Computed values

At the MS-B86bl level, a neutral Ag vacancy in Pd3AgCu2 (P4/mmm) (24-atom cell, from the pure elements) (remark: doubtful: it includes the strain energy of another functional's geometry) shows a formation energy E_f of 1.70 eV.

According to DFT (PBEsol), the neutral Li interstitial in Cd2P2O7 (P-1) (44-atom cell, μi = μi(pure element)) has a formation energy E_f of -0.61 eV.

According to r2SCAN meta-GGA, a neutral Sr-site vacancy in Sr2CaPt4Ga3 (P-4m2) (30-atom cell, μi = μi(pure element)) has a formation energy E_f of 2.81 eV.

According to r2SCAN meta-GGA, a neutral K-site vacancy (12-fold site) in K3Cu2F7 (I4/mmm) (24-atom cell, μi = μi(pure element)) has a formation energy E_f of 4.59 eV.

According to MACE-MPA-0 (machine-learned potential), a neutral Br-on-Cl antisite in Li2ClBr (P-4m2) (32-atom cell, from the pure elements) has a formation energy E_f of 0.47 eV.

According to PET-OMat-S (machine-learned potential), a neutral Cr-on-As antisite defect in BaCrNiAs2 (I-4m2) (25-atom cell, μi = μi(pure element)) has a formation energy E_f of 3.75 eV.

According to DFT (PBEsol), a neutral Hf vacancy (12-fold site) in Hf4Co7Ge3Si3 (R3m) (34-atom cell, from the pure elements) has a formation energy E_f of 3.64 eV.

At the DFT-LDA level, a neutral C-site vacancy in Si5CGe4 (I-4) (40-atom cell, μi = μi(pure element)) (remark: doubtful: it includes the strain energy of another functional's geometry) shows a formation energy E_f of 2.01 eV.